r2SCAN gives MgTiCoNi (F-43m) a cell volume per atom of 13.4 A^3/atom.
r²SCAN+rVV10 predicts that Na3Tl3AgCl8 (C2/m) has a net spin moment of 0.00 Bohr magnetons per atom.
r2SCAN gives HP-KB3O5 a cell volume per atom of 10.3 A^3/atom.
HSE06 gives Rb2YPuSe4 (P2/m) a calculated band-gap energy of 1.98 eV.
r2SCAN gives Ag6ZnIn (P4/mmm) a DOS at E_F of 0.27 per eV per atom.
r2SCAN predicts that Ba2Eu3Si7 (P-62m) has an unscreened plasma frequency of 1.18 eV, a root mean square (RMS) electron velocity on the Fermi surface of 1.66 ×10⁵ m/s, a ρλ of 71.2 ×10⁻¹⁶ Ω m², a minimum plasma frequency of 0.56 eV, a maximum plasma frequency of 1.89 eV and a resistivity–mean free path product along the best axis of 31.1 ×10⁻¹⁶ Ω m².
r2SCAN predicts that Ti4Ir3Zn (Fmmm) has an average interband contribution to Im(ε) in the 800–2500 nm range of 43.
r2SCAN predicts that La2Ni3AgAs4 (P-4m2) has a centre of gravity of the occupied Ag 4d states with respect to the Fermi energy of -5.67 eV, an As 4s electron count per atom (filled states) of 1.6, a centre of gravity of the occupied As 4s states with respect to the Fermi energy of -11.64 eV, an As 4p electron count per atom (filled states) of 3.7 and a centre of gravity of the occupied As 4p states with respect to the Fermi energy of -3.93 eV.
r²SCAN+rVV10 gives TlInGeSe3 (P21/m) an electric field gradient V_zz at Tl of -8.79 ×10²¹ V/m², an EFG asymmetry parameter η at the Tl site of 0.40, an electric field gradient V_zz at In of 1.55 ×10²¹ V/m², an EFG asymmetry parameter η at the In site of 0.04, a magnitude of the In quadrupole coupling constant of 29.0 MHz and a highest In NQR frequency of 4.83 MHz.
r²SCAN+rVV10 predicts that C16H12ClNOS (P-1) has a N 2p electron count per atom (filled states) of 3.7, a centre of gravity of the occupied N 2p states with respect to the top of the valence band of -6.01 eV, a S 3p electron count per atom (filled states) of 3.9, a centre of gravity of the occupied S 3p states with respect to the top of the valence band of -2.94 eV, a Cl 3p electron count per atom (filled states) of 5.1 and a centre of gravity of the occupied Cl 3p states with respect to the top of the valence band of -3.39 eV.
r²SCAN+U gives spinel MnFe2O4 (Fd-3m) a K/μ of 2.66, a longitudinal elastic wave velocity (v_l) of 7.24 km/s, a shear wave velocity of 3.62 km/s, a mean acoustic wave velocity of 4.06 km/s, a Debye characteristic temperature of 543 K and a κ_min of 1.6 W/m-K.
r2SCAN gives Ca6LaZn2 (C2/m) a calculated band-gap energy of 0.00 eV.
r2SCAN predicts that La2CuAl (P21/m) has a small-sphere absorption in water over the 400–700 nm range of 19 μm²/μm³ and a small-sphere absorption in water over the 700–1350 nm range of 4.3 μm²/μm³.
r2SCAN gives EuPd3 (Pm-3m) a max. atomic-sphere spin moment m_s of 6.49 Bohr magnetons.
r2SCAN gives Ca8LaPt6 (R-3) an unscreened plasma frequency of 2.60 eV, a root mean square (RMS) electron velocity on the Fermi surface of 4.42 ×10⁵ m/s, a ρλ of 32.9 ×10⁻¹⁶ Ω m², a minimum plasma frequency of 2.50 eV, a maximum plasma frequency of 2.78 eV and a resistivity–mean free path product along the best axis of 28.4 ×10⁻¹⁶ Ω m².
r²SCAN+rVV10 gives HgAu2Te2 (C2/m) a Hg 5d electron count per atom (filled states) of 9.9, a centre of gravity of the occupied Hg 5d states with respect to the top of the valence band of -7.22 eV, an Au 5d electron count per atom (filled states) of 9.7, a centre of gravity of the occupied Au 5d states with respect to the top of the valence band of -3.64 eV, a Te 5s electron count per atom (filled states) of 1.9 and a centre of gravity of the occupied Te 5s states with respect to the top of the valence band of -11.50 eV.